According to r2SCAN+rVV10, glassy 69SiO2–31ZnO (mol%) (remark: a learned potential made the glass; this method failed its lab check; its conductivities tend to be low) has a 600 K thermal conductivity by the Allen-Feldman (AF) method of 0.855 W/(m·K).
At the r²SCAN level, amorphous Sn78Al22 oxide (remark: a learned potential made the glass) shows an εs of 14.875.